trigonal AgCuTi in P3m1, #156 by optB88-vdW => average volume per atom 15.6 A^3/atom
cubic HfNiSi in F-43m, #216, external pressure of 2 GPa by DFT (r2SCAN) => average volume per atom 15.7 A^3/atom